Calculated properties

At the r²SCAN level, an O atom (of a hydroxyl; neighbours Ga at 1.93 Å (which has 3 O), In at 2.62 Å (6 O); H at 0.992 Å; 0.99 Å from the defect) at interstitial H (charge -1; as a hydroxyl; nearest metals Ga at 2.2 Å, Zn at 2.3 Å, Ga at 2.7 Å, Ga at 2.7 Å and In at 3.0 Å) in amorphous InGaZnO4 (remark: not checked against measurements; a learned potential made the glass; metals trap two of the electrons, and in HSE06 such forms are almost never as stable as charge +1; without the cell's charged background, about 0.2 eV higher per unit of positive charge; with the core hole its sign may differ) shows an O 1s BE shift (initial state only) vs. mean O BE of the defect-free film of 0.41 eV and a change in the atom's initial-state O 1s binding energy on introducing the defect of 0.49 eV.